{"compound": "ordered Sn0.5Si0.5O2", "space_group": "P21", "method": "GGA-PBE", "average distance from Sn to its 4 nearest neighbors [Å]": 1.975}
{"compound": "ordered Sn1.5Ge1.5N4", "space_group": "Pm", "method": "GGA-PBEsol", "average distance from Sn to its 4 nearest neighbors [Å]": 2.023}